Computed values

| crystal | symmetry | system | method | remark | theoretical energy band gap [eV] | expt. |
|---|---|---|---|---|---|---|
| CoNi<sub>2</sub>TeO<sub>6</sub> | R3 | - | PBE | doubtful: the gap is so narrow that the bands may be crossed or inverted | 0.1 | - |
| PbGe<sub>2</sub>C | P3m1 | - | vdW-DF | - | 0.0 | - |
| B2 MnNi | Pm-3m | - | LDA | not the ground state | 0.0 | MnNi (L1_0, P4/mmm): band gap 0 eV (a metal, no gap) |
| Ti2CdPb | Pmmm | +1.5% biaxial strain in the (001) plane | PBE | - | 0.0 | - |